DFT results

| Formula | Space group | System | lab value | Method | Result |
|---|---|---|---|---|---|
| Ba2Ag | R-3m | - | - | r²SCAN | DOS within ~0.2 eV of E_F 1.048 states/eV per atom; mean magnitude of the group velocity on the Fermi surface 3.511 10⁵ m/s; direction-averaged Drude plasma frequency 2.874 eV; in-plane Drude plasma frequency 2.674 eV; c-axis Drude plasma frequency 3.237 eV; orientation-averaged ρλ product 23.89 10⁻¹⁶ Ω m² |
| orthorhombic Sb2Se3 | Pnma | +2% uniaxial strain along [001] | unstrained Sb2Se3 (orthorhombic, Pnma): band gap 1.2 eV (0 K, approximate) | B3PW91 | computed energy gap 2.0 eV |
| tetragonal ScGa2Al3 | #115 | - | - | PBEsol | DOS within ~0.2 eV of E_F 0.487 states/eV per atom |
| monoclinic Ca6Se3Te2S | #12 | - | - | r²SCAN | ε_∞ (isotropic average) 5.307; orientationally averaged refractive index in the long-wavelength limit 2.304 |
| tetragonal Hf2NbAl | #123 | - | - | PBEsol | E_f -0.2 eV per atom |
| MgHgSn2P4 | I-4 | +0.8% uniaxial strain along [001] | - | WC | computed energy gap 0.5 eV |
| orthorhombic Zr4AgCu | #65 | - | - | r2SCAN+rVV10 | average volume per atom 20 Å³/atom |
| 2H-silicon carbide | #186 | shear strain of +4.5% between the [11-20] and [1-100] directions | - | EDIP (force field) | strain energy E_s 9.976 meV/atom; σ_shear 6.745 GPa |